Calculated properties

| Formula | Symmetry | Functional | Remark | Total magnetic moment per atom [μ_B/atom] |
|---|---|---|---|---|
| thallium niobium oxide Tl3Nb4O8 | P-6m2, #187 | DFT-r2SCAN | - | 0.0 |
| Li1 Mg1 Nb1 O6 Ti1 | R3, #146 | r2SCANh | - | 0.0 |
| magnesium vanadium oxide MgV3O7 | Pmmn, #59 | r2SCAN+U | the magnetic order is undecided | 0.1 |
| O2 Te1 | Cmc21, #36 | r2SCAN+rVV10 | - | 0.0 |